Simulation summary

crystal & space group & theory & result \\
\hline
As$_{2}$K$_{2}$S$_{6}$Sn & No. 147 & r2SCAN+rVV10 & electron mass (in the ab plane) 0.42 m_e; electron mass (along c) 1.1 m_e \\
CsTlPb$_{2}$Cl$_{6}$ (cesium thallium lead chloride) & No. 38 & r2SCAN+rVV10 & electron mass (along a) 0.17 m_e; electron mass (along b) 1.3 m_e; electron mass (along c) 4.1 m_e \\
RbMnTiSe3 & P21/m & r2SCAN+rVV10 & electron mass (along a) 0.46 m_e; electron mass (along b) 6.1 m_e; electron mass (normal to the ab plane) 28 m_e \\
Br$_{2}$DyH & No. 160 & r2SCAN+rVV10 & electron mass (in the ab plane) 1.4 m_e; electron mass (along c) 0.77 m_e \\
C$_{7}$H$_{4}$S$_{3}$ & No. 15 & r2SCAN+rVV10 & electron mass (at 3° from the normal to the bc plane) 5.5 m_e; electron mass (along b) 11 m_e; electron mass (at 3° from c) 12 m_e \\
Ca2CeZrP4 & P2/m & r2SCAN & electron mass (along b) 0.18 m_e; electron mass (at 3° from [101]) 0.24 m_e; electron mass (at 4° from [10−1]) 1.2 m_e \\
CsRbFe$_{2}$Br$_{8}$ (cesium rubidium iron bromide) & No. 2 & r2SCAN+U+rVV10 & electron mass (along a) 13 m_e \\
CsLiPuO3 & P21/m & r2SCAN & electron mass (along b) 5.6 m_e; electron mass (at 2° from [101]) 36 m_e \\
MgCdTe$_{2}$ (magnesium cadmium telluride) & No. 31 & r2SCAN+rVV10 & electron mass (along a) 0.16 m_e; electron mass (along c) 0.18 m_e; electron mass (along b) 0.18 m_e \\
Na$_{2}$CeMgS$_{4}$ (sodium cerium magnesium sulfide) & No. 10 & r2SCAN & electron mass (along b) 11 m_e \\
BaSe$_{3}$ (barium selenide) & No. 113 & r2SCAN+rVV10 & electron mass (in the ab plane) 0.48 m_e; electron mass (along c) 0.90 m_e \\
Mg(ClO$_{4}$)$_{2}$·2H$_{2}$O & No. 12 & r2SCAN+rVV10 & electron mass (at 16° from c) 0.56 m_e; electron mass (along b) 0.58 m_e; electron mass (at 16° from the normal to the bc plane) 0.61 m_e \\
kovdorskite (Mg$_{2}$(PO$_{4}$)(OH)·3H$_{2}$O) & - & r2SCAN & electron mass (along b) 0.48 m_e; electron mass (at 10° from [10−1]) 0.49 m_e; electron mass (at 31° from the normal to the bc plane) 0.50 m_e \\
Ba2LaInSe5 & Cmc21 & r2SCAN+rVV10 & electron mass (along a) 0.17 m_e; electron mass (along c) 0.28 m_e; electron mass (along b) 0.53 m_e \\
AuO (gold oxide) & No. 14 & r2SCAN+rVV10 & electron mass (along b) 2.0 m_e; electron mass (at 4° from c) 2.2 m_e; electron mass (at 4° from the normal to the bc plane) 7.9 m_e \\
FrRa$_{2}$Zn$_{2}$F$_{9}$ (francium radium zinc fluoride) & No. 160 & r2SCAN & electron mass (in the ab plane) 0.42 m_e; electron mass (along c) 0.44 m_e \\
CsPaSb2 & R-3m & r2SCAN+rVV10 & electron mass (in the ab plane) 16 m_e; electron mass (along c) 11 m_e \\
Sn$_{5}$W$_{8}$O$_{22}$ (tin tungsten oxide) & No. 176 & r2SCAN+U & electron mass (in the ab plane) 4.8 m_e; electron mass (along c) 1.6 m_e \\
C$_{9}$H$_{11}$NO$_{3}$S & No. 2 & r2SCAN+rVV10 & electron mass (at 17° from the normal to the ac plane) 5.4 m_e; electron mass (at 15° from a) 9.9 m_e; electron mass (at 5° from the normal to the ab plane) 41 m_e \\
(N$_{2}$H$_{6}$)(C$_{2}$O$_{2}$N$_{8}$) & No. 2 & r2SCAN+rVV10 & electron mass (along a) 1.4 m_e; electron mass (at 3° from the normal to the ab plane) 18 m_e; electron mass (at 12° from the normal to the ac plane) 41 m_e \\
PtSc$_{7}$Br$_{12}$ (platinum scandium bromide) & No. 148 & r2SCAN+rVV10 & electron mass (in the ab plane) 5.2 m_e; electron mass (along c) 2.3 m_e \\
AgBaLiS$_{4}$Si & No. 82 & r2SCAN & electron mass (in the ab plane) 0.53 m_e; electron mass (along c) 0.43 m_e \\
Li$_{2}$NpMoO$_{6}$ (lithium neptunium molybdenum oxide) & No. 146 & r2SCAN & electron mass (in the ab plane) 4.1 m_e; electron mass (along c) 2.1 m_e \\
K$_{2}$FePt$_{2}$O$_{6}$ (potassium iron platinum oxide) & No. 12 & r2SCAN+U & electron mass (at 16° from [10−1]) 1.3 m_e; electron mass (along b) 1.6 m_e; electron mass (at 9° from [101]) 5.8 m_e \\